r2SCAN+rVV10 run on Bi2InCdRb (space group P2/m), (11-1) facet finished: ionization energy = 3.56 eV
r2SCAN run on AlScCO (space group P63mc), (10-10) facet finished: ionization energy = 4.15 eV
r2SCAN run on beryllium silicate (space group I-4), (110) facet finished: ionization energy = 8.11 eV
r2SCAN run on Si3B22C4 (space group Cm), (010) surface finished: ionization energy = 4.84 eV
r2SCAN run on ThBeN2 (space group I-42d), (301) facet finished: ionization energy = 3.18 eV
r2SCAN run on Bi2Tc2O7 (space group Ima2), (100) surface finished: ionization energy = 4.76 eV
r2SCAN+rVV10 run on MgLi5SbTe2 (space group P-3m1), (0001) facet finished: ionization energy = 3.92 eV
r2SCAN run on W2Cr2InO3F9 (space group R32), (01-18) facet finished: ionization energy = 5.42 eV
r2SCAN run on LiMn6O12 (space group P2/m), (10-1) surface finished: ionization energy = 6.12 eV
r2SCAN+rVV10 run on BeAs2O6 (space group C2), (20-1) facet finished: ionization energy = 9.24 eV
r2SCAN run on cotunnite-type zirconia, (001) facet finished: ionization energy = 7.32 eV
r2SCAN run on calcium phosphide (space group R-3c), (01-12) facet finished: ionization energy = 4.02 eV